DFT results

HSE06 on r2SCAN geometries run on low-density non-crystalline InGaZnO₄ (mass density 4.75 g/cm³), O atom (bonded to 2 In and 1 Ga; 2.88 Å from the defect) at an O vacancy (charge +2; the missing O was bonded to 1 In and 2 Ga; nearest metals Ga at 1.9 Å, Ga at 2.0 Å, In at 2.4 Å, Ga at 3.3 Å and Ga at 3.5 Å) (remark: such values missed their lab check; a learned potential made the glass) finished: quadrupole coupling C_Q of ¹⁷O = 5.54 MHz
r2SCAN with semicore states run on In-Zn-O in the amorphous phase (In:Zn at. ratio 1:1), O atom (bonded to 2 In and 2 Zn at 1.97 to 2.30 Å), defect-free, quenched sample 4 (remark: such values missed their lab check; a learned potential made the glass) finished: quadrupole coupling C_Q of ¹⁷O = 2.08 MHz
HSE06 on r2SCAN geometries run on amorphous Ga₂O₃ (a-Ga₂O₃), O atom (bonded to 3 Ga; 3.18 Å from the defect) at an O vacancy holding one H (charge -1; as H on metal; the missing O was bonded to 3 Ga; nearest metals Ga at 1.3 Å, Ga at 1.6 Å, Ga at 2.6 Å, Ga at 3.5 Å and Ga at 3.5 Å) (remark: such values missed their lab check; a learned potential made the glass; metals trap two of the electrons, and in HSE06 such forms are almost never as stable as charge +1; the sign means little, as η is near 1) finished: quadrupole coupling C_Q of ¹⁷O = 5.26 MHz
r2SCAN run on amorphous oxide with a metal composition of In:Ga:Zn = 2:1:1, O atom (bonded to 1 In, 1 Ga and 1 Zn; 2.69 Å from the defect) at interstitial H (charge +1; as a hydroxyl; nearest metals Zn at 2.4 Å, In at 2.6 Å, Zn at 2.6 Å, Ga at 2.7 Å and In at 2.8 Å) (remark: such values missed their lab check; a learned potential made the glass; includes a lasting rearrangement of the glass) finished: quadrupole coupling C_Q of ¹⁷O = 5.54 MHz, field-gradient asymmetry η = 0.20
r2SCAN run on In-Zn-O in the amorphous phase (In:Zn at. ratio 2:1), O atom (bonded to 3 In and 1 Zn; 3.18 Å from the defect) at an O vacancy (charge +2; the missing O was bonded to 3 In; nearest metals In at 2.2 Å, In at 2.2 Å, In at 2.8 Å, In at 3.3 Å and In at 3.6 Å) (remark: such values missed their lab check; a learned potential made the glass; includes a lasting rearrangement of the glass) finished: quadrupole coupling C_Q of ¹⁷O = -1.92 MHz, field-gradient asymmetry η = 0.88
LAK on r2SCAN geometries run on amorphous In-Ga-Zn oxide (In:Ga:Zn = 1:1:2), O atom (bonded to 4 Zn at 1.91 to 2.01 Å), defect-free, quenched sample 1 (remark: such values missed their lab check; a learned potential made the glass; the sign means little, as η is near 1) finished: quadrupole coupling C_Q of ¹⁷O = -0.67 MHz
LAK on r2SCAN geometries run on In-Ga-O in the amorphous phase (In:Ga at. ratio 1:1), O atom (bonded to 2 In and 1 Ga; 3.25 Å from the defect) at interstitial H (charge -1; as a hydroxyl; nearest metals In at 2.7 Å, In at 2.7 Å, Ga at 2.9 Å, In at 3.0 Å and In at 3.0 Å) (remark: such values missed their lab check; a learned potential made the glass; metals trap two of the electrons, and in HSE06 such forms are almost never as stable as charge +1) finished: quadrupole coupling C_Q of ¹⁷O = 4.87 MHz
r2SCAN run on In-Zn-O in the amorphous phase (In:Zn at. ratio 1:3), O atom (bonded to 1 In and 3 Zn; 2.80 Å from the defect) at interstitial H (charge -1; as H on metal; nearest metals Zn at 1.7 Å, Zn at 1.7 Å, Zn at 2.6 Å, In at 3.0 Å and Zn at 3.1 Å) (remark: such values missed their lab check; a learned potential made the glass; usually not the lowest form at this charge; includes a lasting rearrangement of the glass) finished: quadrupole coupling C_Q of ¹⁷O = 2.67 MHz, field-gradient asymmetry η = 0.27